Q: What does r²SCAN+rVV10 shifted to the HSE06 gap give for AgSeO3 in P-1?
A: The calculated absorption onset relative to the band gap is 0.19 eV, the absorption threshold for vertical transitions at α = 10 μm⁻¹ is 2.02 eV and the limiting efficiency of a 0.5-micrometre-thick solar cell based on the direct absorption spectrum is 19.9 %.

Task: estimate the r²SCAN shifted to the HSE06 gap result for orthorhombic OsSbAs in Pmn2_1.
Answer: calculated absorption onset relative to the band gap 0.45 eV, absorption threshold for vertical transitions at α = 10 μm⁻¹ 1.79 eV, direct absorption coefficient at 589 nm 17 per μm and limiting efficiency of a 0.5-micrometre-thick solar cell based on the direct absorption spectrum 19.8 %